Calculated properties

## isolated slab with 4 metal-atom layers built from bulk ferroelectric Pca21 ZrO2 in the (011) orientation, P along c, adsorption of 1 OH⁻ on the P+ surface and 1 H⁺ on the P− surface per 38 Å²
r²SCAN+rVV10 results
remark: not checked against measurements
surface stress f along the 5.27 Å cell axis (f > 0 for tension): -0.80 N/m
surface stress ⊥ 5.27 Å cell edge (+ tensile, − compressive): 3.35 N/m
magnitude of the surface shear stress along the 5.27 Å cell edge: 0.10 N/m